Calculated properties

At the r2SCAN level, hexagonal In3RuLa3Ge2 (space group P-62m) shows an avg. Bader charge (La) of 1.39 e, an avg. Bader charge (Ru) of -1.15 e, an avg. Bader charge (In) of -0.07 e and an avg. Bader charge (Ge) of -1.40 e.
At the r2SCAN level, trigonal RuPuSrO6 (space group P-31c) shows a V/N of 15.1 Å3/atom.
According to r2SCAN, tetragonal SnGa3Au4La2 (space group P-4m2) has a minimum Au–Ga interatomic distance of 2.51 Å, a minimum Au–Sn interatomic distance of 2.72 Å and a minimum La–Ga interatomic distance of 3.40 Å.
According to r2SCAN, tetragonal AuCo2Ti (space group P4/mmm) has an avg. Bader charge (Ti) of 1.47 e, an avg. Bader charge (Co) of -0.17 e and an avg. Bader charge (Au) of -1.14 e.
According to r2SCAN, Sr2Mg3ZnGe4 (space group P-4m2) has a plasma frequency ω_p of 4.81 eV, a root-mean-square Fermi velocity of 10.6 ×10⁵ m/s, a λ × ρ_0 of 26.0 ×10⁻¹⁶ Ω m², a smallest intraband plasma frequency of 0.70 eV, a maximum plasma frequency of 5.87 eV and a resistivity–mean free path product along the best axis of 17.7 ×10⁻¹⁶ Ω m².
According to r2SCAN, monoclinic Sn3Au3Sb (space group P2_1/m) has a 5d-projected electron count per Au site in the occupied bands of 9.6, an occupied Au 5d band center relative to the Fermi level of -4.99 eV, a 5s-projected electron count per Sn site in the occupied bands of 1.7, an occupied Sn 5s band center relative to the Fermi level of -6.92 eV, a 5p-projected electron count per Sn site in the occupied bands of 2.5 and an occupied Sn 5p band center relative to the Fermi level of -3.38 eV.
According to r²SCAN+U shifted to the HSE06 gap, triclinic MnCuNa2Cl6 (space group P1) has a theoretical onset–gap separation (E_onset − E_gap) of 0.09 eV, a photon energy hν at the 10 per micron onset of direct absorption of 2.33 eV, a direct absorption coefficient at 589 nm of 0.00 per μm and a maximum theoretical PV efficiency for a 0.5-micrometer-thick absorber (direct absorption only) of 9.1 %.
According to r²SCAN+rVV10 shifted to the HSE06 gap, tetragonal cesium thallium trichloride (space group I4/m) has a long-wavelength refractive index of 1.99, an ε_∞ of 3.98, an index of refraction n for 589 nm light of 2.40, a long-wavelength refractive-index anisotropy of 0.034, a birefringence at a wavelength of 589 nm of 0.095 and a photon energy hν at the 1 per micron onset of direct absorption of 2.38 eV.